{"formula": "Ti2CO", "case": "(110) film, about 8 Å thick, with Ni for the outermost Ti", "xc": "HSE06", "theoretical band gap E_g [eV]": 0.0}
{"formula": "Sc₂TiAs₃ (110) surface", "sg": "#139", "case": "thickness t = 8.0 Å", "xc": "HSE06", "theoretical band gap E_g [eV]": 0.0}
{"formula": "In₂AlF₆ (010) surface", "sg": "#12", "case": "thickness t = 14.5 Å", "xc": "r2SCAN+D4", "theoretical band gap E_g [eV]": 0.0}
{"formula": "Zn₃S₂Se (112̄0) surface", "sg": "#156", "case": "thickness t = 3.9 Å", "xc": "HSE06@PBE", "theoretical band gap E_g [eV]": 3.8}
{"formula": "Hf₃TiS₈", "sg": "#166", "case": "ultrathin sheet, 1-layer-thick film", "xc": "HSE06+D3", "theoretical band gap E_g [eV]": 1.6}
{"formula": "LaPtGe₂ (001) surface", "sg": "#63", "case": "thickness t = 11.0 Å", "xc": "HISS", "theoretical band gap E_g [eV]": 0.0}
{"formula": "MgS (001) surface", "sg": "#136", "case": "thickness t = 10.2 Å", "xc": "TASK", "theoretical band gap E_g [eV]": 5.7}
{"formula": "CdZn₂S₃", "sg": "#157", "xc": "HSE06", "theoretical band gap E_g [eV]": 2.8}
{"formula": "YbHgSn (112̄0) surface", "sg": "#186", "case": "thickness t = 4.8 Å", "xc": "HSEsol", "theoretical band gap E_g [eV]": 0.0}
{"formula": "Fe₄ZnGa (100) surface", "sg": "#12", "case": "thickness t = 7.0 Å", "xc": "HISS", "theoretical band gap E_g [eV]": 0.0}
{"formula": "RbNaCdO₂ (001) surface", "sg": "#15", "case": "thickness t = 9.6 Å", "xc": "r2SCAN+D3(BJ)-ATM", "theoretical band gap E_g [eV]": 1.7}
{"formula": "MgCd₃Sn₂O₈", "sg": "#6", "xc": "DD-r2SCANH", "theoretical band gap E_g [eV]": 3.5}